According to PBEsol, with HSE06's band energies, Ca2PI (R-3m) (remark: not converged) has an electron transport relaxation time τ_e of 15 fs, a μ_n from full matrix elements, maximum over axes of 59 cm²/(V s), a basal-plane electron mobility (tetragonal, trigonal or hexagonal crystal) of 59 cm²/(V s), a weighted electron mobility μ(m*_DOS/m_e)^(3/2) of 66 cm²/(V s) and an electron mobility μ_n parallel to c (tetragonal, trigonal or hexagonal symmetry) of 53 cm²/(V s).
At the PBEsol, with HSE06's band energies level, Ca2CdP2 (Cmc2_1) shows an electron transport relaxation time τ_e of 24 fs, an absolute value of the Seebeck coefficient S at n = 10¹⁸ cm⁻³ (n-type, same model) of 420 μV K⁻¹, a DOS effective mass m*_d of electrons with HSE06 band energies of 0.70 m₀, a magnitude of the Seebeck coefficient at a hole concentration of 10¹⁸ cm⁻³ in that model of 390 μV K⁻¹, a HSE06 valence-band density-of-states mass of 0.62 m₀ and a weighted electron mobility μ(m*_DOS/m_e)^(3/2) of 57 cm²/(V s).
At the PBEsol, with HSE06's band energies level, LuBiO3 (R3c) (remark: not converged) shows an electron transport relaxation time τ_e of 12 fs, a μ_n from full matrix elements, maximum over axes of 21 cm²/(V s), a basal-plane electron mobility (tetragonal, trigonal or hexagonal crystal) of 21 cm²/(V s) and a μ_e along c of 21 cm²/(V s).
At the PBEsol, with HSE06's band energies level, Be2Ge2As3P (C2) shows an electron transport relaxation time τ_e of 110 fs, a μ_n from full matrix elements, maximum over axes of 600 cm²/(V s), an absolute value of the Seebeck coefficient S at n = 10¹⁸ cm⁻³ (n-type, same model) of 360 μV K⁻¹, a DOS effective mass m*_d of electrons with HSE06 band energies of 0.52 m₀, an acoustic-phonon contribution to the hole resistivity, to the nearest 5% of 15 % and a hole transport relaxation time τ_h of 160 fs.